Simulation summary

Formula & Theory & Remark & Terrace hopping rate per path at 25 °C [s⁻¹] \\
\hline
single adatom of In at a step of type A (square microfacet) on Rh(111) & transition-state theory on PBEsol & the same calculation in r2SCAN+rVV10 missed its lab check on barriers & 5e+10 \\